We ran PBEsol on rescaled r2SCAN geometries on the He–vacancy complex in cubic Rh [Fm-3m] (He adjacent to 12 Rh, incl. vacancy formation, μ_He from He(g)) (remark: not checked against measurements) and found that its solution energy without ZPE correction is 3.66 eV and its solution energy including r2SCAN zero-point energy is 3.74 eV.

When orthorhombic TiB [Pnma] is calculated with RPBE (remark: not checked against measurements), the spin-summed Fermi surface area is 28.8 Å⁻², the mean Fermi velocity vF is 3.90 ×10⁵ m/s and the Fermi-level DOS per atom is 0.508 states/(eV atom).

We ran GGA-PBEsol on the band of the skeletal bend at CH bonded to two C and Hf (mixed with the bend of CH bonded to two C and Hf; skeletal bend at Hf bonded to five C, N and two O; 2 modes per cell) at the reacting site after the step O-H* + O-Hf(C5H5)(NMe2)2* → (O)2Hf(C5H5)(NMe2)* + HNMe2 (earlier: HfCp(NMe2)3 binds at O-H and loses NMe2 as HNMe2) on amorphous SiO2 with 4.1 OH/nm² (supercell cross-section 1.5 nm²) (remark: not checked against measurements; one small patch, and a learned potential made the glass; the product may have lower forms) and found that its infrared intensity I⊥ (per cell, field perpendicular to the surface plane) is 2.5 km/mol.

When a Ga atom (bonded to 5 O at 1.92 to 1.98 Å) in amorphous InGaZnO4 (cooled at 270 K/ps) (defect-free, quenched sample 7) is calculated with LAK on r2SCAN geometries (remark: such values missed their lab check; a learned potential made the glass), the ⁷¹Ga quadrupole coupling constant (C_Q) is 13.3 MHz.

When the reaction N-H* + GeCl4 → N-GeCl3* + HCl on amorphous Si2N2O with 1.7 NH2, 3.4 OH and 3.4 NH per nm² (1.18 nm² cell, gas at 10 Pa) is calculated with transition-state theory on r2SCAN+rVV10 (remark: this method missed its lab check on sticking probabilities; includes a surface proton's move; its edge-sharing tetrahedra may be unusually reactive; one patch of a glass that a learned potential made; the slab has a lower form), the Arrhenius activation energy Ea with the adsorbed state as initial state, T = 250 °C is 0.66 eV, the log10 of the forward prefactor in s⁻¹ at 250 °C, with the adsorbed state as the initial state is 12.7 and the log10 of the rate constant from the adsorbed state in s⁻¹ at 250 °C is 6.3.

When Co on Hf's site in monoclinic HfO2 [P21/c] (net spin 4 μB at charge -1 and 3 μB at charge -2) is calculated with DD-r2SCAN, the (2-/1-) CTL above the VBM is 2.54 eV and the (2-/1-) CTL below the CBM is 4.04 eV.

We ran LC-ωPBE-D3(BJ)/SMD//B3LYP-D4 on H2PO4⁻-mediated Ta–O bond scission in the Ta2O5 model cluster TaO(OH)2-OTaO(OH)2 in water (explicit solvation by 3 extra H2O, etchant conc. 1 M, alternate mechanism to the lowest found, via initial addition of the new ligand to the metal) (remark: this method missed its lab check; rough, as a constrained structure stands in for a saddle; the metal has fewer neighbors than in many solids, so may react far more easily than its film; the metal may hold too few waters; ωB97M-V's barriers on metals are below measured ones; forms with a further bridge, which can be much lower, were left out) and found that its activation free energy at 25 °C (largest rise from the reactants or any earlier minimum) is 75.0 kJ/mol.

When the etch step (*Ge)(*GeH)2GeH + H2O(g) + H2O(g) → (*Ge)(*GeH)GeH(OH) + *GeH2 + H2O(g) (H2O breaking the Ge-Ge chain bond, with a second H2O as the proton's relay) on Ge(110) surface with each topmost Ge atom bonded to one H atom (supercell cross-section 1.36 nm²) is calculated with HSE06-D3(BJ)//r2SCAN+rVV10 with a ωB97M-V cluster correction (remark: r2SCAN+rVV10 missed its lab check on barriers), the activation energy from the adsorbed state is 2.23 eV, the energy of the transition state with respect to the infinitely separated reactants is 1.74 eV and the reverse barrier from the adsorbed products is 1.10 eV.

When a coherent rutile TiO2/GeO2 multilayer with periodic (001) stacking (Amm2 phase at zero stress, repeating sequence of 3 and 1 cation layers, undistorted rutile axes chosen with a ≤ b) is calculated with GGA-PBEsol (remark: the same calculation in r2SCAN+rVV10 missed its lab check; the cell is polar, so this may be a frozen ferroelectric's response; undoped rutile TiO2 comes out much too soft), the ω_soft (E ∥ a) is 152 1/cm, the soft-mode wavenumber along b is 152 1/cm, the frequency of the soft mode polarized along c is 107 1/cm, the ratio of the soft-mode dielectric strength to the ionic permittivity along a is 0.16, the ratio of the soft-mode dielectric strength to the ionic permittivity along b is 0.16 and the soft-mode dielectric strength normalised to the sum over all polar phonons (E ∥ c) is 0.67.

We ran PBEsol ΔSCF on r2SCAN+rVV10 geometries on a C atom (bonded to 2 C and O) of intact adsorbed hexafluoroacetylacetone (enol) on (111)-oriented TiN with O on every N site of the next growth layer and H attached to one of every three such O atoms (adsorbate coverage of 1.08 per nm²) (remark: not checked against measurements; an idealized termination; a bond of the surface opens) and found that its core-level C 1s binding-energy shift (relative to C bonded to O and 2 C in gaseous Hhfac, 1.31, 1.36 and 1.52 Å from its heavy neighbours, after adding the adsorbate-free surface's work function) is -4.63 eV.

When TiO2:Hf (rutile, 1 Hf_Ti in 8 f.u.) ((110) layer lattice-matched to IrO2 by in-plane strain, Cm symmetry, axes labeled as in ideal rutile with a no longer than b) is calculated with LDA (remark: not checked against measurements; functionals give different space groups; for one orientation of the dopants; the cell is polar, so this may be a frozen ferroelectric's response; undoped rutile TiO2 comes out much too soft; includes local shifts around the defects), the ionic polarization calculated from formal charges is 25.9 μC/cm2.

We ran r²SCAN on an O atom (neighbours Ga at 1.91 Å (which has 3 O), Zn at 1.99 Å (4 O), In at 2.09 Å (5 O), Zn at 2.10 Å (5 O); 2.51 Å from the defect) at an O vacancy (charge +1; the missing O was bonded to 1 In and 2 Ga; nearest metals Ga at 1.8 Å, Ga at 2.0 Å, In at 2.3 Å, Ga at 3.4 Å and Zn at 3.6 Å) in amorphous In-Ga-Zn oxide (In:Ga:Zn = 2:3:1) (remark: not checked against measurements; a learned potential made the glass; this form is never the stable one in HSE06) and found that its isotropic component of the ¹⁷O hyperfine tensor is -87.0 MHz, its smallest-magnitude principal value of the ¹⁷O hyperfine tensor is -74.0 MHz, its intermediate-magnitude principal component of the oxygen-17 hyperfine interaction is -74.0 MHz and its largest-magnitude ¹⁷O A-tensor principal component is -114 MHz.

When the gas-phase dissociative electron attachment e⁻ + Si(CF3)Cl → SiCl⁻ + CF3 is calculated with CCSD(T)//ωB97X-D3(BJ) (remark: not checked against measurements), the thermochemical reaction threshold ΔE(0 K) is 1.72 eV.

We ran HSE06-D3//r2SCAN+rVV10 on ZrCl4 on the bare In2O3(111) surface, bixbyite structure (molecularly adsorbed at 0.56 per nm²) (remark: not checked against measurements; partly dissociated, with a bond stretched by over 18%; at best metastable, as a reacted form is lower in r2SCAN+rVV10) and found that its adsorption energy E_ads (negative = exothermic) is -3.08 eV.

When a Zn atom (bonded to 4 O; 4.00 Å from the defect) at an O vacancy holding two H (charge 0; as two H on metals; the missing O was bonded to 2 In and 1 Ga; nearest metals Ga at 1.8 Å, In at 2.1 Å, Zn at 3.0 Å, In at 3.2 Å and Zn at 3.4 Å) in amorphous phase of In-Ga-Zn-O with 5:1:6 cation stoichiometry is calculated with LAK on r2SCAN geometries (remark: such values missed their lab check; a learned potential made the glass; includes a lasting rearrangement of the glass), the ⁶⁷Zn quadrupole coupling constant (C_Q) is 21.5 MHz.

We ran rev-vdW-DF2//r2SCAN+rVV10 on the reaction [C8H20NSi]* + HfCp(NMe2)3 → NMe2* + [C8H20NSi]Hf(C5H5)(NMe2)2* (HfCp(NMe2)3 = (cyclopentadienyl)tris(dimethylamido)hafnium) at a full inhibitor layer of butyl(dimethylamino)dimethylsilane (bound by SiMe2(nBu)(NMe2) → SiC8H20N* + ½ H2; 1.3 per nm²), less one molecule per cell, on bare Cu(111) (1.48 nm² cell) (remark: not checked against measurements; from a constrained structure, not a true saddle) and found that its energy of the transition state with respect to the separated reactants is 1.71 eV and its activation barrier from the adsorbed state is 2.77 eV.

We ran one-shot HSE06 on r2SCAN+rVV10 orbitals and geometries on a free-standing (111) film of 3 cation layers cut from polar orthorhombic (Pca21) Hf0.5Zr0.5O2 (polar axis c, Hf and Zr in alternate planes, with 1 × (OH⁻ added on the positive face and H⁺ added on the negative face) per 45 Å² cell) (remark: not checked against measurements; sensitive to the arrangement of H; the k-mesh can miss a band edge) and found that its ionization potential (IP) on the positive-polarization side is 7.34 eV, its IE of the P⁻ face is 6.91 eV, its electron affinity (EA) on the face with positive polarisation charge is 1.89 eV, its electron affinity E_vac − EC on the side with negative bound polarization charge is 1.46 eV and its calculated band gap Eg (counting any surface states) is 5.45 eV.

We ran transition-state theory on rev-vdW-DF2 on r2SCAN+rVV10 geometries on one Kr atom in Si27C18O45H54 model of porous organosilicate glass (SiCOH) with two methyls for every three silicon atoms (remark: not checked against measurements; the glass is a bond-switching model; uncertain by an order of magnitude or more; a real film may be far more permeable; in some cells what the saddle joins is unconfirmed, or a lower path may be missing, or the top is approximate, as no saddle converged) and found that its decadic logarithm of the gas permeability coefficient in mol/(m s Pa), low-concentration limit, 25 °C, median of 5 model cells is -11.9, its decadic logarithm of the gas permeability coefficient in mol/(m s Pa), low-concentration limit, 200 °C, median of 5 model cells is -12.5 and its decadic logarithm of the gas permeability coefficient in mol/(m s Pa), low-concentration limit, 400 °C, median of 5 model cells is -12.8.

When cubic ScIr3B [Pm-3m] (geometry optimized at the r²SCAN level) is calculated with LAK, the ρ₀λ product (constant mean free path approximation) is 14.3 ×10⁻¹⁶ Ω m².

We ran HSE06 on r2SCAN geometries on an O atom (bonded to 1 Ga and 2 Zn; 3.42 Å from the defect) at an O vacancy holding one H (charge -1; as H on metal; the missing O was bonded to 2 Ga and 2 Zn; nearest metals Ga at 1.5 Å, Ga at 1.6 Å, Zn at 1.9 Å, Zn at 2.4 Å and Zn at 2.9 Å) in non-crystalline Ga-Zn oxide of metal composition Ga:Zn = 1:1 (remark: such values missed their lab check; a learned potential made the glass; metals trap two of the electrons, and in HSE06 such forms are almost never as stable as charge +1) and found that its NQCC C_Q for ¹⁷O is -3.82 MHz.

We ran r²SCAN on Re at the Σ5 (210)[001] symmetric tilt grain boundary in bcc Mo (one solute atom per 0.89 nm²) (remark: this method missed its lab check) and found that its impurity segregation energy from substitutional solution in bulk molybdenum, energetically most favourable site (negative if bound) is -0.31 eV.

When an added Al atom (bonded to 1 O at 1.87 Å and 10 W at 2.69 to 3.19 Å; in the electrode's outer plane) at Al on W's site (in the electrode's outer plane) in a stack of monoclinic HfO2(010) between W(110) electrodes with 5.6 more O per nm² is calculated with LAK ΔSCF on r2SCAN geometries (remark: atoms' shifts narrowly missed their lab check; one small model of the interface; the oxide's binding energies are probably too high), the Al 2p binding energy relative to the Fermi level, calibrated to one measured line is 72.68 eV.

We ran rev-vdW-DF2 on the reaction Co(NO)* → Co* + NO* on Co/Si-terminated CoSi(100) precovered with 15.4 Si per nm² (cell cross-section 1.17 nm^2) (remark: this method missed its lab check on clean surfaces' barriers; the surface itself rearranges; the program warned about an electronic state; the layer rearranges into a higher form than its reference, and a lower one may exist) and found that its reaction barrier measured from the adsorbed reactant is 0.84 eV and its transition-state destabilisation relative to the clean surface, both energies referenced to the gas (positive = less stable) is -1.00 eV.

When free-standing hexagonal BN monolayer with one N atom replaced by CH3 is calculated with r2SCAN+rVV10 with spin–orbit coupling (remark: the same atoms are lower as another defect; the conduction band edge is a weakly bound state; such values missed their lab check), the (0/2+) CTL below the CBM is 6.50 eV and the (2-/0) CTL below the CBM is -0.10 eV.